HfO₂(110) [Fm3̄m]/RhF₃(101̄4) [R3̄c] interface by r²SCAN+rVV10 → work of separation 3.31 J/m2, shortest nearest-neighbour distance across the interface 2.00 Å, interface dipole barrier -2.71 eV
tetragonal AlCo₆Ge [P4/mmm] by DFT-r2SCAN → magnetic moment per atom 1.15 μB per atom
CuScO₂(112̄2) [P6₃/mmc]/AgAlS₂(101) [I4̄2d] interface, lattice match 2 by r²SCAN+rVV10 with HSE06 band edges → valence band lineup (CuScO₂ measured from AgAlS₂) -0.269 eV, conduction band lineup (CuScO₂ measured from AgAlS₂) 0.192 eV
KH(110) [Fm3̄m]/SnO₂(100) [P4₂/mnm] interface by r²SCAN+rVV10 → work of separation 0.995 J/m2, shortest nearest-neighbour distance across the interface 1.73 Å, interface dipole barrier -3.36 eV
Pm-3m TbMg(110) on Im-3m W(100), fit 4 by r²SCAN+rVV10 → work of separation 4.11 J/m2, shortest nearest-neighbour distance across the interface 2.85 Å, work function of TbMg minus that of W -0.669 eV
Pm-3m SrTiO3(110) on F-43m LiZnN(110) by r²SCAN+rVV10 with HSE06 band edges → valence band lineup (SrTiO₃ measured from LiZnN) -2.10 eV, conduction band lineup (SrTiO₃ measured from LiZnN) -0.663 eV
Cmcm TiSi2(021) on Pnma Sb2Se3(101) by r²SCAN+rVV10 → shortest nearest-neighbour distance across the interface 2.27 Å, interface dipole barrier 0.0327 eV
Ni(111) in contact with Sc₂Si₂O₇(110) (thortveitite type) by r²SCAN+rVV10 with HSE06 band edges → n-type SBH 2.11 eV
NbSi₂(101̄1) [P6₂22]/InGaSb₂(100) [P4̄m2] [zincblende (110)] interface by r²SCAN+rVV10 (remark: this method failed a lab check: work of separation) → work of separation 1.35 J/m2
Ga2Si2O7 [P-1], no spin by DFT-r2SCAN → V/N 11.0 A^3/atom
F-43m LiZnP(110) on Ima2 Sr2In2O5(100) by r²SCAN+rVV10 with HSE06 band edges → valence band lineup (LiZnP measured from Sr₂In₂O₅) 0.762 eV, conduction band lineup (LiZnP measured from Sr₂In₂O₅) 0.316 eV
WSi₂(001) [I4/mmm]/NdTe(100) [Fm3̄m] interface by r²SCAN+rVV10 → work of separation 2.27 J/m2, shortest nearest-neighbour distance across the interface 3.12 Å, work function of WSi₂ minus that of NdTe 1.57 eV
BaZrO₃/PbHfO₃ on BaZrO₃(001) by a dielectric-dependent hybrid + spin-orbit coupling → valence band lineup (BaZrO₃ measured from PbHfO₃) -0.893 eV, computed band gap E_g of BaZrO₃ 5.16 eV, computed band gap E_g of PbHfO₃ 2.97 eV
Zr₃GeO₈(101) [I4̄2m]/CaNb₂O₆(100) [Pbcn] interface by r²SCAN+rVV10 with HSE06 band edges → valence band lineup (Zr₃GeO₈ measured from CaNb₂O₆) 0.280 eV, conduction band lineup (Zr₃GeO₈ measured from CaNb₂O₆) 0.710 eV
CaF₂(110) [Fm3̄m]/GaN(112̄0) [P6₃mc] interface, lattice match 3 by r²SCAN+rVV10 with HSE06 band edges → valence band lineup (CaF₂ measured from GaN) -4.27 eV, conduction band lineup (CaF₂ measured from GaN) 2.02 eV
RbTmO₂(0001) [R3̄m]/GeO₂(100) [P4₂/mnm] interface, lattice match 2 by r²SCAN+rVV10 with HSE06 band edges (remark: 4f levels left out) → valence band lineup (RbTmO₂ measured from GeO₂) 3.30 eV, conduction band lineup (RbTmO₂ measured from GeO₂) 4.67 eV
P63/mmc BaAgP(0001) on F-43m ZnSe(111)A by r²SCAN+rVV10 → shortest nearest-neighbour distance across the interface 2.25 Å
YGe contact to Ge(110) by r²SCAN with HSE06 band edges → n-type SBH 0.517 eV, p-type SBH 0.136 eV
tetragonal CaO₂ [I4/mmm] by DFT-r2SCAN → theoretical density 3.33 g/cm^3, ΔE vs. competing phases 80 meV per atom, cohesive energy E_c 4.67 eV atom⁻¹ [experiment: density 3.23 g/cm³]
Ga₀.₆₂₅Al₀.₃₇₅As/GaAs on GaAs₀.₈₁₂₅Sb₀.₁₈₇₅(001) by HSE06 + spin-orbit coupling → conduction band lineup (GaAs measured from Ga0.625Al0.375As) -0.299 eV, valence band lineup (Ga0.625Al0.375As measured from GaAs) -0.223 eV, computed band gap E_g of Ga0.625Al0.375As 1.61 eV, computed band gap E_g of GaAs 1.08 eV
bilayer CrAsS4 by r²SCAN+rVV10 → normal stiffness K_n 51.0 GPa/nm, k_s 16.9 GPa/nm, vertical distance between the layers' facing surface atoms 2.52 Å
Rh(111) [Fm3̄m]/KNdTe₂(0001) [R3̄m] interface by r²SCAN+rVV10 → shortest nearest-neighbour distance across the interface 3.15 Å, interface dipole barrier 2.87 eV
CuZn(110) in contact with BaO-terminated BaTiO₃(001) (cubic perovskite type) by r²SCAN+rVV10 → vertical distance across the interface 2.88 Å
Pm-3m TlCl(100) on Fm-3m NdN(100) by r²SCAN+rVV10 → work of separation 0.344 J/m2, shortest nearest-neighbour distance across the interface 3.06 Å, interface dipole barrier 0.284 eV